First-principles data

formula & symmetry & case & functional & phonon thermal conductivity (κ_ph) [W/(m·K)] & phonon thermal conductivity of the isotopically pure crystal [W/(m·K)] & lattice thermal conductivity at a grain size of 100 nm [W/(m·K)] & lattice contribution to the thermal diffusivity [mm²/s] & C_V [MJ/(m³ K)] & heat-capacity-weighted anharmonic phonon linewidth as a percentage of frequency \\
\hline
BiMnO3 & C2/c & at 300 K & r²SCAN+U & 2.6 & 2.6 & 2.0 & 0.94 & 2.73 & 3.5 \\